DFT results

Compound  System  Method  Remark  Result
an isolated pair of neutral Fe and Bi atoms  lowest electronic state found, relative to the separate atoms  scalar-relativistic LDA  not checked against measurements  E_int at R = 0.35 Å 7710.4 eV; E_int at R = 0.4 Å 5273.9 eV; E_int at R = 0.45 Å 3734.8 eV; E_int at R = 0.5 Å 2703.5 eV; E_int at R = 0.6 Å 1449.6 eV; E_int at R = 0.7 Å 812.3 eV
monoclinic hafnium oxide  As_Hf, net magnetization 0 μB (q = +1), 1 μB (q = 0)  r2SCAN + one-dimensional multiphonon theory with HSE06 coupling  one charge is never the lowest (negative U); from an extrapolated curve; other routes probably dominate; depends on where the coupling is taken; such values missed their lab check badly, and real capture can be far faster  electron-capture cross section of the +1 charge state at 300 K, direct multiphonon process 6.9e-16 cm²